Computed values

Task: estimate the r2SCAN meta-GGA result for CrZn12 (Im-3) (remark: not the ground state).
Answer: density of states within about 0.4 eV of the Fermi level 0.341 states/eV per atom, spin polarisation near the Fermi level 3.05 % and largest spin moment on one atom 3.394 μB